r²SCAN+SOC gives rhombohedral W3Ti in R-3m, rhombohedral a near-Fermi-level density of states (DOS, window half-width ≈ 0.4 eV) of 0.787 states/eV per atom. PBEsol gives Zr substituting for La in double perovskite WFeLaNaO6 (1 in 4) a near-Fermi-level density of states (DOS, window half-width ≈ 0.4 eV) of 0.271 states/eV per atom, a spin polarisation near the Fermi level of -99.51 %, a total magnetic moment per cell of 15 Bohr magnetons and a maximum site-projected spin moment of 3.363 Bohr magnetons. HSE06 gives tetragonal Ru6NbTa2Ti3 in P4mm, tetragonal a near-Fermi-level density of states (DOS, window half-width ≈ 0.4 eV) of 0.690 states/eV per atom. HISS gives Se substituting for S (site 3 of 7) in monoclinic Zr2Hf2S7Te in Pm, monoclinic (1 in 14) a near-Fermi-level density of states (DOS, window half-width ≈ 0.4 eV) of 0.038 states/eV per atom. r2SCAN gives Al substituting for In in Ti4InSnC2 in P-6m2 (1 in 4) a near-Fermi-level density of states (DOS, window half-width ≈ 0.4 eV) of 0.403 states/eV per atom. r²SCAN-L gives monoclinic ordered Sn0.2Ge0.8 in C2/m, monoclinic (remark: doubtful) a near-Fermi-level density of states (DOS, window half-width ≈ 0.4 eV) of 0.114 states/eV per atom. SCAN+rVV10 predicts that a neutral C interstitial in Hf6VSb2 in P31m (27-atom cell) has a near-Fermi-level density of states (DOS, window half-width ≈ 0.4 eV) of 0.701 states/eV per atom. r2SCAN gives a neutral Se-on-Nb antisite defect in triclinic Ni2NbTe2Se in P-1, triclinic (36-atom cell) a near-Fermi-level density of states (DOS, window half-width ≈ 0.4 eV) of 0.579 states/eV per atom. optB88-vdW predicts that Cu substituting for Pt (4-fold site) in orthorhombic Ga4ZnPt3Y2 in C222, orthorhombic (1 in 9) has a near-Fermi-level density of states (DOS, window half-width ≈ 0.4 eV) of 0.508 states/eV per atom. vdW-DF2 predicts that a neutral missing Rh atom (5-fold site) in tetragonal Rh2CaGe2 in P4/nmm, tetragonal (30-atom cell) has a near-Fermi-level density of states (DOS, window half-width ≈ 0.4 eV) of 0.458 states/eV per atom. r2SCAN gives orthorhombic Pd10IrZn5 in Immm, orthorhombic a near-Fermi-level density of states (DOS, window half-width ≈ 0.4 eV) of 0.725 states/eV per atom. PBEsol gives monoclinic ordered Sn0.5Si0.3Ge0.2 in Cm, monoclinic a near-Fermi-level density of states (DOS, window half-width ≈ 0.4 eV) of 0.105 states/eV per atom and an enthalpy of mixing ΔH_mix from the Cm end members SnGe and SnSi of 7.975 meV per atom. HSE06 gives Se substituting for Te (site 1 of 4) in hexagonal Mo2WNbTe8 in P-6m2, hexagonal (1 in 32) (remark: doubtful: the cells may differ in a second way, such as a distortion that only some of them made, so their differences needn't come from the stated change) a near-Fermi-level density of states (DOS, window half-width ≈ 0.4 eV) of 0.245 states/eV per atom. r2SCAN gives the neutral Al self-interstitial in tetragonal ordered Ag3In0.25Al0.75 in P4/mmm, tetragonal (32-atom cell) a near-Fermi-level density of states (DOS, window half-width ≈ 0.4 eV) of 0.281 states/eV per atom. PBEsol predicts that Ga substituting for Si (site 2 of 3) in tetragonal Ni2NbTiSi4 in P4mm, tetragonal (1 in 16) has a near-Fermi-level density of states (DOS, window half-width ≈ 0.4 eV) of 0.644 states/eV per atom. SOGGA gives a neutral missing O atom in cubic In2Y6NO in Fm-3m, cubic (40-atom cell) a near-Fermi-level density of states (DOS, window half-width ≈ 0.4 eV) of 0.550 states/eV per atom. HSE06 gives rhombohedral VTa2TiC3 in R3m, rhombohedral a near-Fermi-level density of states (DOS, window half-width ≈ 0.4 eV) of 0.427 states/eV per atom. HSE06 gives monoclinic ordered Hf0.5Ti0.5Si in C2, monoclinic a near-Fermi-level density of states (DOS, window half-width ≈ 0.4 eV) of 0.286 states/eV per atom, a GH of 100.1 GPa, a Young's modulus E in the Hill approximation of 248.3 GPa, an isotropic Poisson ratio (VRH) of 0.240, a polycrystalline longitudinal sound velocity of 6.290 km/s and a speed of sound (shear waves, polycrystal) of 3.677 km/s. r2SCAN predicts that a neutral missing Si atom in trigonal TaSi2 in P3212, trigonal (27-atom cell) has a near-Fermi-level density of states (DOS, window half-width ≈ 0.4 eV) of 0.278 states/eV per atom. r2SCAN gives Bi substituting for Sn (4-fold site) in orthorhombic Sn2AuPdSr in Cmme, orthorhombic (1 in 12) a near-Fermi-level density of states (DOS, window half-width ≈ 0.4 eV) of 0.414 states/eV per atom. optB88-vdW predicts that triclinic Al2Hf5CaN2 in P-1, triclinic (far pair) has a near-Fermi-level density of states (DOS, window half-width ≈ 0.4 eV) of 0.575 states/eV per atom. N12 gives monoclinic Sn2TaSSe5 in Cm, monoclinic a near-Fermi-level density of states (DOS, window half-width ≈ 0.4 eV) of 0.242 states/eV per atom. optB88-vdW predicts that orthorhombic BiWSc2O8 in Cmmm, orthorhombic has a near-Fermi-level density of states (DOS, window half-width ≈ 0.4 eV) of 0.115 states/eV per atom. r2SCAN gives Zn substituting for Co in L21 Co2MnGe (1 in 16) a near-Fermi-level density of states (DOS, window half-width ≈ 0.4 eV) of 0.324 states/eV per atom, a spin polarisation near the Fermi level of 46.87 %, a total magnetic moment per cell of 43.01 Bohr magnetons and a maximum site-projected spin moment of 3.372 Bohr magnetons.